Computed values

Q: What does hybrid DFT (HSE06) give for a neutral silver vacancy defect (site 1 of 2) in triclinic Ag2SnAsSe4 [P1] (32-site supercell) (remark: doubtful: the cells may differ in a second way, such as a distortion that only some of them made, so their differences needn't come from the stated change)?
A: The density of states N(E) averaged over approximately E_F ± 0.4 eV is 0.199 states/eV per atom.